DFT results

IrLaSi<sub>3</sub> (space group #107), neutral V<sub>Si</sub> defect (5-fold site), cell size N<sub>atoms</sub> = 45
functional: PBEsol
density of states within about 0.4 eV of the Fermi level: 0.322 states/eV per atom